Computed values

We ran r²SCAN+rVV10 on C10H16O2 (space group Cc) and found that its bulk modulus is 14 GPa. When Fr3Au4 (space group Cmcm) is calculated with r²SCAN, the states at Fermi level with spin-orbit coupling is 0.20 per eV per atom. When BiSc₂OsO₈ (space group Cmmm) is calculated with r²SCAN shifted to the HSE06 gap, the onset of direct absorption at 10 per μm is 1.29 eV and the efficiency of an ideal solar cell 0.5 μm thick by direct absorption is 30.4 %. We ran r²SCAN on V₆GaSi (space group Amm2) and found that its states at the Fermi level is 0.49 per eV per atom. When barium molybdate (BaMoO₄) (space group C2/m) is calculated with r²SCAN, the electrons per atom (filled shells, Ba 5p) is 5.9, the band centre from the valence band top (filled shells, Ba 5p) is -10.04 eV, the electrons per atom (filled shells, Mo 4d) is 3.5, the band centre from the valence band top (filled shells, Mo 4d) is -3.51 eV, the electrons per atom (filled shells, O 2p) is 4.9 and the band centre from the valence band top (filled shells, O 2p) is -1.82 eV. When AgSnSe (space group P2₁/c) is calculated with r²SCAN+rVV10, the field gradient Vzz (Ag) is 10.3 ×10²¹ V/m², the field gradient's asymmetry (Ag) is 0.26, the field gradient Vzz (Sn) is -16.4 ×10²¹ V/m², the field gradient's asymmetry (Sn) is 0.57, the field gradient Vzz (Se) is -7.36 ×10²¹ V/m² and the field gradient's asymmetry (Se) is 0.59. When Nb₂FeNiSn₂ (space group I-42d) is calculated with r²SCAN, the distance to the next valence band is 0.00 eV. When YMoN3 (space group C2/c) is calculated with r²SCAN shifted to the HSE06 gap, the onset of direct absorption at 1 per μm is 3.22 eV, the calculated onset above band gap is 0.24 eV, the onset of direct absorption at 10 per μm is 3.33 eV, the direct absorption at 589 nm is 0.00 per μm and the efficiency of an ideal solar cell 0.5 μm thick by direct absorption is 2.5 %.